DFT results

When L12 VRh$_3$ is calculated with DFT-r2SCAN, the near-Fermi-level density of states (DOS, window half-width ≈ 0.2 eV) is 0.553 states/eV per atom and the mean Fermi velocity ⟨v$_F$⟩ is 5.120 10⁵ m/s.
We ran DFT-r2SCAN on the (0 1 0) face of orthorhombic TiFeSi (Pnma) (7.7-Å-thick slab) and found that its near-Fermi-level density of states (DOS, window half-width ≈ 0.2 eV) is 0.527 states/eV per atom, its spin polarization near the Fermi level is -26.62 % and its maximum site-projected spin moment is 2.237 μ_B.
When a thin (11-20)-oriented layer of ScCu$_4$P$_2$ (≈8-Å-thick layer with the outermost Cu substituted by Co, indices in the ordered crystal's lattice basis) is calculated with DFT-r2SCAN, the near-Fermi-level density of states (DOS, window half-width ≈ 0.2 eV) is 0.378 states/eV per atom, the spin polarization near the Fermi level is -44.58 % and the maximum site-projected spin moment is 1.795 μ_B.
We ran DFT-HSE06 on NdCu2In (Fm-3m, #225) and found that its near-Fermi-level density of states (DOS, window half-width ≈ 0.2 eV) is 0.262 states/eV per atom, its spin polarization near the Fermi level is -8.75 % and its maximum site-projected spin moment is 2.997 μ_B.
We ran HSE06+D3(BJ) on monoclinic TiMoReS$_6$ (Cm) and found that its near-Fermi-level density of states (DOS, window half-width ≈ 0.2 eV) is 0.109 states/eV per atom.
When the (1 1 0) face of tetragonal Rh$_3$Pd (P4/mmm) (5.7-Å-thick slab) is calculated with GAM, the near-Fermi-level density of states (DOS, window half-width ≈ 0.2 eV) is 1.927 states/eV per atom.
When the (1 0 0) face of tetragonal UPS (P4/nmm) (3.7-Å-thick slab) is calculated with DFT-r2SCAN, the near-Fermi-level density of states (DOS, window half-width ≈ 0.2 eV) is 0.725 states/eV per atom, the spin polarization near the Fermi level is 92.56 % and the maximum site-projected spin moment is 2.438 μ_B.
When the (10-10) surface of ScAgGe (P-62m) (7.9 Å film) is calculated with DFT-PBEsol, the near-Fermi-level density of states (DOS, window half-width ≈ 0.2 eV) is 0.528 states/eV per atom.
We ran DFT-r2SCAN on the (1 1 0) face of tetragonal La$_2$AsTe (P4/mmm) (12.5-Å-thick slab) (remark: doubtful) and found that its near-Fermi-level density of states (DOS, window half-width ≈ 0.2 eV) is 0.371 states/eV per atom.
When hexagonal Ti$_2$Ta (P6/mmm) is calculated with HSEsol, the near-Fermi-level density of states (DOS, window half-width ≈ 0.2 eV) is 0.911 states/eV per atom and the mean Fermi velocity ⟨v$_F$⟩ is 3.733 10⁵ m/s.
We ran DFT (LDA) on the (10-10) surface of Ti5Si (R32) (5.7 Å film) and found that its near-Fermi-level density of states (DOS, window half-width ≈ 0.2 eV) is 1.473 states/eV per atom.
When the (0 0 1) face of monoclinic NiCu (C2/m) (8.5-Å-thick slab) is calculated with DFT-r2SCAN, the near-Fermi-level density of states (DOS, window half-width ≈ 0.2 eV) is 0.928 states/eV per atom and the maximum site-projected spin moment is 0.607 μ_B.
We ran HISS on the (1 0 0) face of tetragonal Fe$_2$CoPt (I-4m2) (7.2-Å-thick slab) (remark: doubtful: the cells may be in different spin or electronic states, so their differences needn't come from the stated change) and found that its near-Fermi-level density of states (DOS, window half-width ≈ 0.2 eV) is 0.204 states/eV per atom, its spin polarization near the Fermi level is 1.74 % and its maximum site-projected spin moment is 3.429 μ_B.
We ran DFT-PBEsol on tetragonal VZnGa$_2$ (I-4m2) and found that its near-Fermi-level density of states (DOS, window half-width ≈ 0.2 eV) is 0.491 states/eV per atom, its mean Fermi velocity ⟨v$_F$⟩ is 3.700 10⁵ m/s, its shear modulus (VRH average) is 79.80 GPa, its isotropic Young's modulus in the Voigt–Reuss–Hill (VRH) scheme is 198.4 GPa, its c$_{11}$ is 211.0 GPa and its c$_{12}$ is 131.1 GPa.
When monoclinic Ba$_2$In$_3$Bi$_2$ (C2/m) is calculated with DFT-HSE06, the near-Fermi-level density of states (DOS, window half-width ≈ 0.2 eV) is 0.387 states/eV per atom.
When orthorhombic CaZn$_2$Sb$_2$ (Amm2) is calculated with DFT-PBEsol, the near-Fermi-level density of states (DOS, window half-width ≈ 0.2 eV) is 0.106 states/eV per atom.
We ran DFT-PBEsol on the (1 1 0) face of tetragonal TiAu$_2$Al (P4/mmm) (8.6-Å-thick slab) (remark: doubtful) and found that its near-Fermi-level density of states (DOS, window half-width ≈ 0.2 eV) is 0.653 states/eV per atom and its spin polarization near the Fermi level is 21.59 %.
We ran DFT-r2SCAN on the (001) surface of AuAl (P4/nmm) (10.5 Å film) (remark: doubtful) and found that its near-Fermi-level density of states (DOS, window half-width ≈ 0.2 eV) is 0.268 states/eV per atom.
We ran DFT-HSE06 on the (11-20) surface of Zr3N2 (R3m) (9.6 Å film) and found that its near-Fermi-level density of states (DOS, window half-width ≈ 0.2 eV) is 0.452 states/eV per atom.
We ran DFT-r2SCAN on the (11-20) face of rhombohedral Sc$_4$PtAu$_2$Zn (R-3m) (7.0-Å-thick slab) and found that its near-Fermi-level density of states (DOS, window half-width ≈ 0.2 eV) is 0.811 states/eV per atom.
We ran DFT-HSE06 on the (1 0 0) face of orthorhombic Au$_2$Ag$_3$ (Fdd2) (9.7-Å-thick slab) (remark: doubtful) and found that its near-Fermi-level density of states (DOS, window half-width ≈ 0.2 eV) is 0.219 states/eV per atom.
We ran HISS on the (001) surface of CrNi2 (I4/mmm) (10.7 Å film) and found that its near-Fermi-level density of states (DOS, window half-width ≈ 0.2 eV) is 0.629 states/eV per atom.
We ran HSEsol on the (0 0 1) face of orthorhombic V$_3$B$_3$C (Cmcm) (5.9-Å-thick slab) and found that its near-Fermi-level density of states (DOS, window half-width ≈ 0.2 eV) is 0.286 states/eV per atom.
We ran BLYP on the (1 0 0) face of tetragonal LaFeCN (P4/nmm) (7.2-Å-thick slab) and found that its near-Fermi-level density of states (DOS, window half-width ≈ 0.2 eV) is 0.536 states/eV per atom.
When the (1 0 1) face of tetragonal LaCu$_2$Zn$_4$ (I4/mmm) (4.0-Å-thick slab) is calculated with DFT-r2SCAN, the near-Fermi-level density of states (DOS, window half-width ≈ 0.2 eV) is 0.662 states/eV per atom.
When the (1 1 0) face of monoclinic Ti$_4$MoBi (C2/m) (12.9-Å-thick slab) is calculated with HSEsol, the near-Fermi-level density of states (DOS, window half-width ≈ 0.2 eV) is 0.509 states/eV per atom.
When a two-dimensional structure of monoclinic Hf$_2$NbTe$_6$ (C2/m) (1-layer slab) is calculated with DFT-r2SCAN, the near-Fermi-level density of states (DOS, window half-width ≈ 0.2 eV) is 0.465 states/eV per atom.
When the (100) surface of Ni3Sb (I4/mmm) (5.5 Å film) is calculated with DFT (LDA), the near-Fermi-level density of states (DOS, window half-width ≈ 0.2 eV) is 1.393 states/eV per atom.
When Ag6Cu (R-3) is calculated with MGGAC, the near-Fermi-level density of states (DOS, window half-width ≈ 0.2 eV) is 0.257 states/eV per atom.
When the (1 1 0) face of Heusler ZrNi$_2$Ga (6.4-Å-thick slab) is calculated with BEEF-vdW (remark: doubtful), the near-Fermi-level density of states (DOS, window half-width ≈ 0.2 eV) is 0.594 states/eV per atom.
When the (11-20) face of trigonal Ag$_4$CuIn (P3m1) (5.9-Å-thick slab) is calculated with DFT-PBEsol (remark: doubtful), the near-Fermi-level density of states (DOS, window half-width ≈ 0.2 eV) is 0.382 states/eV per atom.
When a thin (10-10)-oriented layer of Ti$_2$Rh$_3$Cu (approximately 7 Å thick, {211} in cubic notation) is calculated with DFT-r2SCAN, the near-Fermi-level density of states (DOS, window half-width ≈ 0.2 eV) is 0.738 states/eV per atom.